{"formula": "Li2Tl2NiF6", "sg": "R-3m", "xc": "r²SCAN+U", "separation of the two highest valence bands in the VBM spin channel [eV]": 0.01}
{"formula": "C10H6Br4Cl2CuN2", "sg": "C2/c", "xc": "r²SCAN+rVV10", "separation of the two highest valence bands in the VBM spin channel [eV]": 0.00}
{"formula": "monoclinic Mn2TiS4", "sg": "C2/m", "xc": "r2SCAN", "separation of the two highest valence bands in the VBM spin channel [eV]": 0.10}
{"formula": "tetragonal GdBi2O4Cl", "sg": "P4/mmm", "xc": "r2SCAN", "separation of the two highest valence bands in the VBM spin channel [eV]": 0.05}
{"formula": "PdRhF6", "sg": "R-3", "xc": "r2SCAN", "separation of the two highest valence bands in the VBM spin channel [eV]": 0.19}
{"formula": "triclinic Sr2ZrVO6", "sg": "P-1", "xc": "r²SCAN+U", "separation of the two highest valence bands in the VBM spin channel [eV]": 0.00}
{"formula": "monoclinic AlRuO4", "sg": "P21/c", "xc": "r2SCAN", "separation of the two highest valence bands in the VBM spin channel [eV]": 0.00}
{"formula": "rhombohedral NbSeS", "sg": "R3m", "xc": "r²SCAN+rVV10", "separation of the two highest valence bands in the VBM spin channel [eV]": 0.18}
{"formula": "monoclinic CeNpBr6", "sg": "C2/m", "xc": "r²SCAN+rVV10", "separation of the two highest valence bands in the VBM spin channel [eV]": 0.21}
{"formula": "LiCeIn2Cl6", "sg": "C2/m", "xc": "r²SCAN+U", "separation of the two highest valence bands in the VBM spin channel [eV]": 0.90, "energy offset to the valence-band maximum of the other spin channel [eV]": 0.92}
{"formula": "Cs3Ho3US8", "sg": "R-3m", "xc": "r²SCAN+rVV10", "separation of the two highest valence bands in the VBM spin channel [eV]": 0.06}
{"formula": "cubic RuSi64", "sg": "P-43m", "xc": "r2SCAN", "separation of the two highest valence bands in the VBM spin channel [eV]": 0.03}
{"formula": "Na3Cu2IrO6", "sg": "C2/m", "xc": "r2SCAN", "separation of the two highest valence bands in the VBM spin channel [eV]": 0.06}
{"formula": "C20H22MnN12O4", "sg": "P-1", "xc": "r²SCAN+rVV10", "separation of the two highest valence bands in the VBM spin channel [eV]": 0.21, "energy offset to the valence-band maximum of the other spin channel [eV]": 1.27}
{"formula": "monoclinic Na3NiCr2S6", "sg": "C2/m", "xc": "r2SCAN", "separation of the two highest valence bands in the VBM spin channel [eV]": 0.22}
{"formula": "tetragonal Rb2KOsO4", "sg": "I4/mmm", "xc": "r2SCAN", "separation of the two highest valence bands in the VBM spin channel [eV]": 1.56}